LiAg (P4/mmm, #123) | PET-MAD-S 1.6 (machine-learned potential) (remark: doubtful: the cell and its end members may not have kept one structure) | energy of mixing from Li and Ag in the Fm-3m structure: -160.9 meV/atom